Calculated properties

La4AlGa3O12 [R-3]
functional: PBE+D3
remark: doubtful: it includes the strain energy of another functional's geometry
energy of mixing from LaGaO3 and LaAlO3 in the R-3c structure: 4.636 meV/atom